Computed values

We ran LDA on FeAl3La4O12 (Im-3m) (+2.4% biaxial strain in the (001) plane, other dimensions held) and found that its maximum local spin moment is 4.084 Bohr magnetons.

We ran PBEsol on SnPb4S3Se2 (I4mm) (-0.5% uniaxial strain along [100]) and found that its cell volume per atom is 26.3 Å³ per atom.

We ran rev-vdW-DF2 on ordered W0.5Mo0.5Te2 (P-6m2) (at 4 GPa) and found that its computed band-gap energy is 0.53 eV.

When ordered Sn1.5Ge1.5As4 (R3) is calculated with PBE (remark: without LO-TO splitting), the highest optical phonon frequency at Γ is 243 1/cm.

We ran PBE+U on AuNi3O4 (P42mc) and found that its ΔE_f is -0.50 eV atom⁻¹.

When BiSr2 (I4/mmm) is calculated with SCAN, the computed band-gap energy is 0.00 eV.

When ordered SnTe1.5S0.5 (Cm) (+1.5% biaxial strain in the (010) plane) is calculated with LDA, the computed band-gap energy is 0.00 eV.

When Al2Y5N7 (R-3m) is calculated with PBE, the computed band-gap energy is 0.21 eV.